{"compound": "a-InGaZnO4 (cooling rate 270 K/ps)", "system": "Ga atom (bonded to 4 O; 3.32 Å from the defect) at interstitial H (charge -1; as a hydroxyl; nearest metals In at 2.5 Å, In at 2.5 Å, In at 2.8 Å, Zn at 2.8 Å and In at 3.0 Å)", "method": "DFT (r2SCAN)", "remark": "not checked against measurements; a learned potential made the glass; metals trap two of the electrons, and in HSE06 such forms are almost never as stable as charge +1; without the cell's charged background, about 0.2 eV higher per unit of positive charge; with the core hole its sign may differ", "initial-state ΔBE(Ga 1s) vs. the Ga mean in the defect-free film [eV]": 0.63, "defect-induced initial-state shift in the Ga 1s binding energy of the same atom [eV]": -0.03}